DFT results

[r2SCAN+rVV10] Zn/W co-substituted AlN in the layered hexagonal phase, kept flat, with cation-site fractions of 6.25% and 2.08%, respectively, stress-free, one quasi-random Al44Zn3WN48 cell: Q_Bader(Al), mean = 2.53 e, Q_Bader(Zn), mean = 1.16 e, Q_Bader(W), mean = 2.57 e, Q_Bader(N), mean = -2.44 e
[ωB97M-V//ωB97X-D3(BJ)] gaseous Ta(NtBu), name: (tert-butylimido)tantalum: spin multiplicity of the ground state = 2
[RPBE at r2SCAN's lattice] α-alumina (No. 167), N-H pair (N_{O}–H_{i}), charge +1, C1 symmetry: H···O distance from the defect H atom to the nearest acceptor it points toward = 1.831 Å, N-H bond distance at the defect site = 1.034 Å
[transition-state theory on rev-vdW-DF2//r2SCAN+rVV10] clean Sb-terminated Si(001)-(2×1), reaction In (adatom) + Sb (top layer) → In (top layer) + Sb (adatom) (an adatom's exchange into the top layer), 2.36 nm² cell (remark: not checked against measurements; its electronic state is in doubt): log10 k (k in s⁻¹) at 400 °C = 2.2, log10 k (k in s⁻¹) at 600 °C = 4.4, log10 k (k in s⁻¹) at 800 °C = 5.8, log10 k (k in s⁻¹) at 1000 °C = 6.7